1. pair of neutral He and Rb atoms in vacuum, lowest-lying state found, measured from the free-atom dissociation limit: scalar-relativistic ωB97M-V (remark: not checked against measurements) interaction energy at a separation of 2.2 Å 0.459 eV, interaction energy at a separation of 2.4 Å 0.265 eV, interaction energy at a separation of 2.6 Å 0.171 eV, interaction energy at a separation of 2.8 Å 0.121 eV, interaction energy at a separation of 3 Å 0.092 eV, interaction energy at a separation of 3.25 Å 0.068 eV